We ran PBE on tetragonal Rh<sub>2</sub>TiZn [P4/mmm, No. 123] (remark: doubtful: it includes the strain energy of another functional's geometry) and found that its mixing energy relative to TiRh<sub>3</sub> and TiZn<sub>3</sub> in the Pm-3m structure is -247.1 meV per atom.
When tetragonal RhTi<sub>2</sub>Zn<sub>5</sub> [I4/mmm, No. 139] is calculated with PBE (remark: doubtful: it includes the strain energy of another functional's geometry), the mixing energy relative to TiRh<sub>3</sub> and TiZn<sub>3</sub> in the Pm-3m structure is 13.45 meV per atom.